crystal; symmetry; system; functional; remark; result
CuGeSiP₃(010); Cm; 3.7 Å film; DFT-PBEsol; -; electron affinity 4.48 eV
ZnGaBi; F4̄3m; neutral Nᵢ defect, 24-atom cell, from the pure elements; PET-MAD-S 1.6 (machine-learned potential); -; formation energy -0.12 eV
Sr3Bi2; R-3c; (10-11) surface, 10.4 Å film; DFT-HSE06; -; "mean distance to the nearest neighbour 3.248 Å; distance between the film's outermost nuclei 7.682 Å; shortest distance between two atoms 3.174 Å"
In₄B₄P₂SbAs₅; I4̄2m; -; MS-PBEl; doubtful: it includes the strain energy of another functional's geometry; energy of mixing from In2B2PSb3 and In2B2PAs3 in the P-4m2 structure -4.638 meV/atom
ordered In₀.₄Al₀.₆P; C2; Cd_{In} defect, 1 in 6; DFT-PBEsol; -; substitution energy 1.20 eV
ordered Mg₀.₇₅Hg₀.₂₅Te; P4̄3m; -; DFT-HSE06; -; volume 34.1 Å³/atom
Ti3TaIn2; P4/mmm; V substituting for Ta, 1 in 4; DFT-HSE06; -; density of states within about 0.4 eV of the Fermi level 0.490 states/eV per atom
SC16 GaAs; Pa3̄; Li_{Ga} defect, 1 in 32; DFT-r2SCAN; -; substitution energy 0.38 eV
Zr₆Ti₁₂O(112̄0); R3̄m; 9.0 Å film; HISS; -; calculated band gap 0.00 eV
Mg3Au2In; P4/mmm; -; r2SCAN+D3(BJ)-ATM; doubtful; density of states within about 0.2 eV of the Fermi level 0.303 states/eV per atom
RuIr₃Co; -; (001)-oriented film, about 10 Å thick (on the ordered crystal's own axes); DFT (LDA); -; work function 5.39 eV
ordered ZrTe₀.₂₅S₀.₂₅Se₁.₅; Pm; -; rev-vdW-DF2; -; energy of mixing from Zr2SSe3 and Zr2TeSe3 in the Pmn21 structure 0.330 meV/atom
Y₂SnTe₄(001); C2/m; 6.8 Å film; r2SCAN+D3(BJ)-ATM; -; work function 5.52 eV
V₇Ge(100); I4/mmm; 10.5 Å film; DFT-r2SCAN; -; "mean distance to the nearest neighbour 2.481 Å; distance between the film's outermost nuclei 8.817 Å; shortest distance between two atoms 2.404 Å"
Ti6WCo5; Immm; -; DFT-r2SCAN; -; magnetic moment 0.26 μB/atom
Ba₃Ge₂Te₆; I4/mmm; -; DFT-r2SCAN; -; density of states within about 0.4 eV of the Fermi level 0.244 states/eV per atom